Compound  Space group  Theory  Result
Ca2RhO4  Cmmm  DFT-r2SCAN  states at the Fermi level per eV per atom of its element (Ca 3d) 0.010; states at the Fermi level per eV per atom of its element (Rh 4d) 0.65; states at the Fermi level per eV per atom of its element (O 2p) 0.11
GdMgIn  P-62m  DFT-r2SCAN  states at the Fermi level per eV per atom of its element (Gd 5d) 0.26; states at the Fermi level per eV per atom of its element (Gd 4f) 0.014; states at the Fermi level per eV per atom of its element (In 5s) 0.002; states at the Fermi level per eV per atom of its element (In 5p) 0.11
LaYPdZn  Amm2  DFT-r2SCAN  states at the Fermi level per eV per atom of its element (La 5d) 1.48; states at the Fermi level per eV per atom of its element (La 4f) 0.16; states at the Fermi level per eV per atom of its element (Y 4d) 1.18; states at the Fermi level per eV per atom of its element (Pd 4d) 0.13; states at the Fermi level per eV per atom of its element (Zn 3d) 0.014
Y3SbS2  P-3m1  DFT-r2SCAN  states at the Fermi level per eV per atom of its element (Y 4d) 0.56; states at the Fermi level per eV per atom of its element (Sb 5s) 0.005; states at the Fermi level per eV per atom of its element (Sb 5p) 0.093; states at the Fermi level per eV per atom of its element (S 3p) 0.059
Hf8C5N3  R-3m  DFT-r2SCAN  states at the Fermi level per eV per atom of its element (Hf 5d) 0.27; states at the Fermi level per eV per atom of its element (C 2p) 0.11; states at the Fermi level per eV per atom of its element (N 2p) 0.11
Ba3Pb2BiO9  P-1  DFT-r2SCAN  states at the Fermi level per eV per atom of its element (Ba 5d) 0.004; states at the Fermi level per eV per atom of its element (Pb 6s) 0.086; states at the Fermi level per eV per atom of its element (Pb 6p) 0.022; states at the Fermi level per eV per atom of its element (Bi 6s) 0.15; states at the Fermi level per eV per atom of its element (Bi 6p) 0.017; states at the Fermi level per eV per atom of its element (O 2p) 0.063
SnTe2 (tin ditelluride)  Pbca  r²SCAN+rVV10  states at the Fermi level per eV per atom of its element (Sn 5s) 0.019; states at the Fermi level per eV per atom of its element (Sn 5p) 0.093; states at the Fermi level per eV per atom of its element (Te 5s) 0.017; states at the Fermi level per eV per atom of its element (Te 5p) 0.16
Y3Pt4Al4  Immm  DFT-r2SCAN  states at the Fermi level per eV per atom of its element (Y 4d) 0.91; states at the Fermi level per eV per atom of its element (Pt 5d) 0.19; states at the Fermi level per eV per atom of its element (Al 3p) 0.43
Y2RuGeSi  C2/m  DFT-r2SCAN  states at the Fermi level per eV per atom of its element (Y 4d) 0.65; states at the Fermi level per eV per atom of its element (Ru 4d) 0.59; states at the Fermi level per eV per atom of its element (Ge 4s) 0.019; states at the Fermi level per eV per atom of its element (Ge 4p) 0.21; states at the Fermi level per eV per atom of its element (Si 3p) 0.16
CaMgP  I4/mmm  DFT-r2SCAN  states at the Fermi level per eV per atom of its element (Ca 3d) 0.099; states at the Fermi level per eV per atom of its element (P 3p) 0.072
Ca8Pt2In  C2/m  DFT-r2SCAN  states at the Fermi level per eV per atom of its element (Ca 3d) 0.45; states at the Fermi level per eV per atom of its element (Pt 5d) 0.069; states at the Fermi level per eV per atom of its element (In 5s) 0.019; states at the Fermi level per eV per atom of its element (In 5p) 1.13
Sr2Cu3Ga  Fmmm  DFT-r2SCAN  states at the Fermi level per eV per atom of its element (Sr 4d) 0.53; states at the Fermi level per eV per atom of its element (Cu 3d) 0.10; states at the Fermi level per eV per atom of its element (Ga 4s) 0.052; states at the Fermi level per eV per atom of its element (Ga 4p) 1.34
Ti3NbRh4  Pmma  DFT-r2SCAN  states at the Fermi level per eV per atom of its element (Ti 3d) 1.18; states at the Fermi level per eV per atom of its element (Nb 4d) 1.13; states at the Fermi level per eV per atom of its element (Rh 4d) 0.43
BaIrAl2  R-3m  DFT-r2SCAN  states at the Fermi level per eV per atom of its element (Ba 5d) 0.98; states at the Fermi level per eV per atom of its element (Ir 5d) 0.37; states at the Fermi level per eV per atom of its element (Al 3p) 0.45
Sr2Rh5Cu12  R-3m  DFT-r2SCAN  states at the Fermi level per eV per atom of its element (Sr 4d) 0.23; states at the Fermi level per eV per atom of its element (Rh 4d) 1.02; states at the Fermi level per eV per atom of its element (Cu 3d) 0.12
Sc5Cu4Au  P4/mmm  DFT-r2SCAN  states at the Fermi level per eV per atom of its element (Sc 3d) 0.76; states at the Fermi level per eV per atom of its element (Cu 3d) 0.10; states at the Fermi level per eV per atom of its element (Au 5d) 0.083